We ran TPSS on CuPt-ordered InGaSb2 (R3m) (-2.4% biaxial strain in the (0001) plane) and found that its strain-induced change in total energy is 11.73 meV/atom and its average in-plane normal stress (+ tensile, − compressive) is -2.380 GPa.
We ran PBEsol on AlGaAsSb (R3m) (-2% biaxial strain parallel to (10-10)) and found that its strain-induced change in total energy is 8.461 meV/atom and its average in-plane normal stress (+ tensile, − compressive) is -2.608 GPa.
We ran SevenNet-l3i5 (machine-learned potential) on GaAlO3 (R3c) (+2.4% biaxial strain parallel to (0001)) and found that its strain-induced change in total energy is 15.61 meV/atom and its average in-plane normal stress (+ tensile, − compressive) is 10.78 GPa.
When ZnSiN2 (P3m1) (ε = +1% along [0001], all other strain components zero) is calculated with WC, the strain-induced change in total energy is 1.114 meV/atom and the uniaxial stress (+ tensile, − compressive) is 3.867 GPa.
We ran PBEsol on Ti2ZrHfSe8 (C222) (-1.5% biaxial strain parallel to (010)) and found that its strain-induced change in total energy is 7.762 meV/atom and its average in-plane normal stress (+ tensile, − compressive) is -3.494 GPa.
We ran MACE-MPA-0 (machine-learned potential) on WTaTi2N4 (P3m1) (-1.5% biaxial strain parallel to (0001)) and found that its strain-induced change in total energy is 10.46 meV/atom and its average in-plane normal stress (+ tensile, − compressive) is -11.50 GPa.
We ran PBE on NbTa2SbO10 (Pm) (ε_[100] = -1%, uniaxial) and found that its strain-induced change in total energy is 2.083 meV/atom and its uniaxial stress (+ tensile, − compressive) is -4.817 GPa.
When Cd5MgS3Te3 (Pm) (+3.6% biaxial strain parallel to (001)) is calculated with PET-OMat-S (machine-learned potential), the strain-induced change in total energy is 18.02 meV/atom and the average in-plane normal stress (+ tensile, − compressive) is 2.526 GPa.
We ran Stillinger-Weber (force field) on zinc-blende CdS (F-43m) (-1% biaxial strain in the (001) plane) and found that its strain-induced change in total energy is 1.891 meV/atom and its average in-plane normal stress (+ tensile, − compressive) is -1.236 GPa.
We ran PBE+D4 on CaIn2Si2 (P4mm) (+1.5% uniaxial strain along [001]) and found that its strain-induced change in total energy is 0.996 meV/atom and its uniaxial stress (+ tensile, − compressive) is 0.826 GPa.
When SnGeO4 (P2/c) (-3.6% biaxial strain in the (100) plane, other dimensions held) is calculated with PET-OMAD-S (machine-learned potential), the strain-induced change in total energy is 42.66 meV/atom and the average in-plane normal stress (+ tensile, − compressive) is -19.48 GPa.
We ran PBE on MgZn3O4 (Amm2) (+1.5% uniaxial strain along [001]) and found that its strain-induced change in total energy is 0.946 meV/atom and its uniaxial stress (+ tensile, − compressive) is 1.714 GPa.
When MnHgS2 (Cm) (-1.6% biaxial strain parallel to (001)) is calculated with MACE-MPA-0 (machine-learned potential), the strain-induced change in total energy is 2.872 meV/atom and the average in-plane normal stress (+ tensile, − compressive) is -1.162 GPa.
We ran PET-OMat-S (machine-learned potential) on HfZrO4 (P-4m2) (-1.5% biaxial strain in the (001) plane) and found that its strain-induced change in total energy is 9.021 meV/atom and its average in-plane normal stress (+ tensile, − compressive) is -8.597 GPa.
When Nb5N6 (P63/mcm) (+3% biaxial strain in the (11-20) plane, other dimensions held) is calculated with PET-OMat-S (machine-learned potential), the strain-induced change in total energy is 38.03 meV/atom and the average in-plane normal stress (+ tensile, − compressive) is 16.51 GPa.
We ran vdW-DF-cx on 2H β-GaSe (+1.6% biaxial strain parallel to (0001)) and found that its strain-induced change in total energy is 4.385 meV/atom and its average in-plane normal stress (+ tensile, − compressive) is 1.593 GPa.
We ran PBE on an ultrathin sheet of Pt3S3Te2Se (biaxial in-plane strain ε = -1%) and found that its strain-induced change in total energy is 2.539 meV/atom and its mean normal membrane stress (tension positive) is -0.886 N/m.
We ran PBE on Ti2HfSrBa2O9 (Cmmm) (+2% biaxial strain parallel to (001)) and found that its strain-induced change in total energy is 9.956 meV/atom and its average in-plane normal stress (+ tensile, − compressive) is 5.946 GPa.
We ran MACE-MPA-0 (machine-learned potential) on CoCuMn2Ge2 (P-6m2) (ε_[1-100] = -0.8%, uniaxial) and found that its strain-induced change in total energy is 0.475 meV/atom and its uniaxial stress (+ tensile, − compressive) is -1.460 GPa.
When Ti3NbSi2Ge2 (Pm) (+3% biaxial strain parallel to (001)) is calculated with PET-MAD-S 1.6 (machine-learned potential), the strain-induced change in total energy is 17.83 meV/atom and the average in-plane normal stress (+ tensile, − compressive) is 5.531 GPa.
When AgZr3 (Pm-3m) (-0.5% biaxial strain parallel to (001)) is calculated with EAM (force field), the strain-induced change in total energy is 0.247 meV/atom and the average in-plane normal stress (+ tensile, − compressive) is -0.373 GPa.
We ran SevenNet-l3i5 (machine-learned potential) on AuMg3 (P6_3/mmc) (-0.8% biaxial strain parallel to (0001)) and found that its strain-induced change in total energy is 0.968 meV/atom and its average in-plane normal stress (+ tensile, − compressive) is -0.962 GPa.
When Si2CGe (R3m) (ε_[0001] = +0.5%, uniaxial) is calculated with MACE-MPA-0 (machine-learned potential) (remark: doubtful: it relaxed to a cell whose proportions differ from the given one's by over 8%), the strain-induced change in total energy is 0.112 meV/atom and the uniaxial stress (+ tensile, − compressive) is 0.446 GPa.
We ran PET-OMat-S+D3(BJ) (machine-learned potential) on MoW3S8 (P-6m2) (+1.2% biaxial strain parallel to (0001)) and found that its strain-induced change in total energy is 4.191 meV/atom and its average in-plane normal stress (+ tensile, − compressive) is 3.127 GPa.